Al₃Zr in I4/mmm, zirconium vacancy neighboring an interstitial fluorine atom, D023 structure | RPBE (remark: not checked against measurements) | E_f − E_f,min for F sites, Al-rich limit bounded by zero native defect formation energy 0.00 eV | E_f − E_f,min for F sites, Zr-rich limit bounded by zero native defect formation energy 1.14 eV | relative formation energy of F (most stable site = 0) at chemical potentials midway between the two limits 0.00 eV